Simulation summary

* V_O near the m-HfO2(001)/a-SiO2 interface, at a depth of 6.2 Å in amorphous SiO2 from interface 1: r2SCAN (remark: one site in one model; a metastable level in HSE06; includes a wider rearrangement of the stack; the same calculation in HSE06 missed its lab check) Fermi level above the monoclinic HfO2 VBM at which charge states +2 and +1 have equal formation energy 2.39 eV